Simulation summary

| Formula | Symmetry | System | Functional | Remark | Mean density of states in a window of roughly ±0.4 eV centred on EF [states/eV per atom] | Spin polarization near EF [%] | net μ_spin per cell [μ_B] | Highest spin moment of any atom [μ_B] |
|---|---|---|---|---|---|---|---|---|
| L21 InMnNi2 | - | neutral In-on-Mn antisite defect (In_Mn), 32-atom cell | PBEsol | - | 0.660 | -26.49 | 28.64 | 3.476 |
| CoFe7 | No. 69 | Pt atom occupying a Co lattice site (Pt_Co), 1 in 4 | PBEsol | doubtful | 1.431 | 4.03 | 6.183 | 1.369 |